{"compound": "As1 Ga1 Mg1 Te1", "space_group": "Pca2_1", "method": "r²SCAN", "high-frequency relative permittivity": 7.67}
{"compound": "O3 Pa1 Tl1", "space_group": "Pm-3m", "method": "HSE", "high-frequency relative permittivity": 5.14, "lowest Γ-point optical vibrational wavenumber [cm^-1]": 54, "highest zone-centre phonon wavenumber with the longitudinal-optical (LO) correction [cm^-1]": 645}
{"compound": "Cd1 O5 Ti2", "space_group": "Cmcm", "method": "r²SCAN", "high-frequency relative permittivity": 5.13, "lowest Γ-point optical vibrational wavenumber [cm^-1]": 71, "highest zone-centre phonon wavenumber with the longitudinal-optical (LO) correction [cm^-1]": 872, "average polar-mode frequency ⟨ω⟩ [cm^-1]": 206, "minimum eigenvalue of the static dielectric tensor": 20.4}
{"compound": "Fe1 O4 S1", "space_group": "Pnma", "method": "HSE06, on the structure from r2SCAN+U", "high-frequency relative permittivity": 2.80}
{"compound": "Ge1 In2 N4 Zn1", "space_group": "I-42m", "method": "r²SCAN", "high-frequency relative permittivity": 7.02, "lowest Γ-point optical vibrational wavenumber [cm^-1]": 141, "highest zone-centre phonon wavenumber with the longitudinal-optical (LO) correction [cm^-1]": 715, "average polar-mode frequency ⟨ω⟩ [cm^-1]": 403}
{"compound": "Al16 N17 Sc1", "space_group": "Cmc2_1", "method": "r²SCAN", "high-frequency relative permittivity": 4.35, "lowest Γ-point optical vibrational wavenumber [cm^-1]": 75, "highest zone-centre phonon wavenumber with the longitudinal-optical (LO) correction [cm^-1]": 918}
{"compound": "Ba1 Se7 Tl4", "space_group": "Pmn2_1", "method": "r²SCAN", "high-frequency relative permittivity": 10.62}
{"compound": "Au2 Cl6 Sc1 Tl1", "space_group": "C2/m", "method": "HSEsol", "high-frequency relative permittivity": 3.09, "lowest Γ-point optical vibrational wavenumber [cm^-1]": 12, "highest zone-centre phonon wavenumber with the longitudinal-optical (LO) correction [cm^-1]": 389}
{"compound": "Ag1 Li3 Nb4 O12", "space_group": "Im-3", "method": "HSE", "high-frequency relative permittivity": 5.47, "lowest Γ-point optical vibrational wavenumber [cm^-1]": -171, "highest zone-centre phonon wavenumber with the longitudinal-optical (LO) correction [cm^-1]": 872}
{"compound": "B2 F2 O7 P2", "space_group": "R-3", "method": "r²SCAN", "high-frequency relative permittivity": 2.34, "lowest Γ-point optical vibrational wavenumber [cm^-1]": 118, "highest zone-centre phonon wavenumber with the longitudinal-optical (LO) correction [cm^-1]": 1338}
{"compound": "Ca1 Fe2 Na3 O12 P3", "space_group": "R-3c", "method": "HSE06, on the structure from r2SCAN+U", "high-frequency relative permittivity": 2.71}
{"compound": "Ba1 F5 Sb1", "space_group": "P4/nmm", "method": "r²SCAN", "high-frequency relative permittivity": 2.61}
{"compound": "Ca1 Sn3 Te4", "space_group": "R3m", "method": "r²SCAN", "high-frequency relative permittivity": 32.14}
{"compound": "As1 Cd1 In3 Se4", "space_group": "R3m", "method": "r²SCAN", "high-frequency relative permittivity": 6.75}
{"compound": "Al3 Ga1 Li1 P3 Se2", "space_group": "Cmc2_1", "method": "r2SCANh", "high-frequency relative permittivity": 6.14, "lowest Γ-point optical vibrational wavenumber [cm^-1]": 41, "highest zone-centre phonon wavenumber with the longitudinal-optical (LO) correction [cm^-1]": 492}
{"compound": "Ho1 Li1 Mg1 N4 W1", "space_group": "Pc", "method": "r²SCAN", "high-frequency relative permittivity": 5.24, "lowest Γ-point optical vibrational wavenumber [cm^-1]": 82, "highest zone-centre phonon wavenumber with the longitudinal-optical (LO) correction [cm^-1]": 896, "average polar-mode frequency ⟨ω⟩ [cm^-1]": 287}
{"compound": "Cd1 Cs1 P7", "space_group": "R3", "method": "r2SCANh", "high-frequency relative permittivity": 4.73, "lowest Γ-point optical vibrational wavenumber [cm^-1]": -25, "highest zone-centre phonon wavenumber with the longitudinal-optical (LO) correction [cm^-1]": 474}
{"compound": "Br2 Hf1 O1", "space_group": "Immm", "method": "r²SCAN", "high-frequency relative permittivity": 3.90, "lowest Γ-point optical vibrational wavenumber [cm^-1]": -80, "highest zone-centre phonon wavenumber with the longitudinal-optical (LO) correction [cm^-1]": 788}
{"compound": "CuZnTiO4", "space_group": "Imma", "method": "HSE06, on the structure from r2SCAN", "high-frequency relative permittivity": 4.67}
{"compound": "B6 Ba4 Be2 Cl3 Na1 O18 Zr2", "space_group": "P4_2nm", "method": "r²SCAN", "high-frequency relative permittivity": 2.94, "lowest Γ-point optical vibrational wavenumber [cm^-1]": 18, "highest zone-centre phonon wavenumber with the longitudinal-optical (LO) correction [cm^-1]": 1437, "average polar-mode frequency ⟨ω⟩ [cm^-1]": 67}
{"compound": "Bi3 Cl1 S4", "space_group": "P2_1/m", "method": "r²SCAN", "high-frequency relative permittivity": 6.98, "lowest Γ-point optical vibrational wavenumber [cm^-1]": 15, "highest zone-centre phonon wavenumber with the longitudinal-optical (LO) correction [cm^-1]": 288, "average polar-mode frequency ⟨ω⟩ [cm^-1]": 67}
{"compound": "Hf1 Si1", "space_group": "F-43m", "method": "HSEsol", "high-frequency relative permittivity": 18.10, "lowest Γ-point optical vibrational wavenumber [cm^-1]": 309, "highest zone-centre phonon wavenumber with the longitudinal-optical (LO) correction [cm^-1]": 361}
{"compound": "Sr2Br3F13", "space_group": "P-1", "method": "PBE0", "high-frequency relative permittivity": 2.06, "lowest Γ-point optical vibrational wavenumber [cm^-1]": 32, "highest zone-centre phonon wavenumber with the longitudinal-optical (LO) correction [cm^-1]": 657}
{"compound": "Cs2HfWB2O9", "space_group": "P212121", "method": "r²SCAN", "high-frequency relative permittivity": 2.75, "lowest Γ-point optical vibrational wavenumber [cm^-1]": 26, "highest zone-centre phonon wavenumber with the longitudinal-optical (LO) correction [cm^-1]": 1460}